Simulation summary

## CsMnCl3 (space group Pm-3m), +3% biaxial strain in the (001) plane, other dimensions held
GGA-PBEsol results
average nearest-neighbor distance: 2.752 angstrom
smallest first-neighbour distance of chlorine: 2.504 angstrom
longest Cl bond length in the first coordination shell: 2.579 angstrom

## CoPd2 (space group Immm), spins up-up-down-down
GGA-PBEsol results
average nearest-neighbor distance: 2.620 angstrom

## InGaN2 (space group P-3m1), cell parameters taken from InAlN2
GGA-PBEsol results
average nearest-neighbor distance: 2.058 angstrom
average distance from the Ga site to its 5 nearest neighbors: 2.093 angstrom

## NiAg8In5 (space group Amm2), under biaxial strain of -1.5% in the (001) plane, other dimensions fixed
r²SCAN results
average nearest-neighbor distance: 2.826 angstrom
smallest first-neighbour distance of nickel: 2.841 angstrom
longest Ni bond length in the first coordination shell: 3.063 angstrom

## PbCdSeTe (space group P-4m2), cell parameters taken from HgCdSeTe
r²SCAN results
average nearest-neighbor distance: 2.684 angstrom
average distance from the Pb site to its 4 nearest neighbors: 2.892 angstrom

## Ti10B5CSi4 (space group Pm), +1% axial strain along [100] at fixed cross-section
r²SCAN results
average nearest-neighbor distance: 2.282 angstrom
smallest first-neighbour distance of carbon: 2.107 angstrom
longest C bond length in the first coordination shell: 2.238 angstrom

## BaGeAs2O8 (space group C2/m), +1.6% biaxial strain in the (001) plane, other dimensions held
r²SCAN results
average nearest-neighbor distance: 1.801 angstrom
smallest first-neighbour distance of arsenic: 1.671 angstrom
longest As bond length in the first coordination shell: 1.727 angstrom

## Cu3ZnAl2 (space group Imma), under biaxial strain of -3.6% in the (001) plane, other dimensions fixed
r²SCAN results
average nearest-neighbor distance: 2.450 angstrom
smallest first-neighbour distance of zinc: 2.467 angstrom
longest Zn bond length in the first coordination shell: 2.532 angstrom

## Ti8AgPdZn2 (space group I4/mmm), +1% axial strain along [001] at fixed cross-section
r²SCAN results
average nearest-neighbor distance: 2.786 angstrom
smallest first-neighbour distance of silver: 2.840 angstrom
longest Ag bond length in the first coordination shell: 2.993 angstrom

## Rb2NaCoH6 (space group P-3m1), shear strain of +2.4% between the [0001] and [1-100] directions
HSE results
average nearest-neighbor distance: 1.884 angstrom
smallest first-neighbour distance of rubidium: 2.811 angstrom
longest Rb bond length in the first coordination shell: 3.014 angstrom

## AuCu5Sn6 (space group C2/m), shear strain of +2.25% between the [001] and [010] directions
GGA-PBEsol results
average nearest-neighbor distance: 2.583 angstrom
smallest first-neighbour distance of copper: 2.483 angstrom
longest Cu bond length in the first coordination shell: 2.786 angstrom

## Pb2Ge3C (space group P3m1), cell parameters taken from Sn2Ge3C
r²SCAN results
average nearest-neighbor distance: 2.268 angstrom
average Pb-site bond length (first coordination sphere): 2.544 angstrom

## D023 MnPd3 (space group I4/mmm), +2% biaxial strain in the (100) plane, other dimensions held
r²SCAN results
average nearest-neighbor distance: 2.786 angstrom
smallest first-neighbour distance of manganese: 2.775 angstrom
longest Mn bond length in the first coordination shell: 2.841 angstrom

## BiSF (space group P63mc), on the lattice of BiSeF
r2SCAN+D3(BJ) results
average nearest-neighbor distance: 2.574 angstrom
average distance from the S site to its 3 nearest neighbors: 2.759 angstrom

## Pd3CoPtNi5 (space group Pm), under biaxial strain of +3% in the (001) plane, other dimensions fixed
GGA-PBEsol results
average nearest-neighbor distance: 2.549 angstrom
smallest first-neighbour distance of nickel: 2.495 angstrom
longest Ni bond length in the first coordination shell: 2.812 angstrom

## CaPtAs2 (space group Cmcm), cell parameters taken from BaPtAs2
GGA-PBEsol results
average nearest-neighbor distance: 2.717 angstrom
average distance from the Ca site to its 15 nearest neighbors: 3.439 angstrom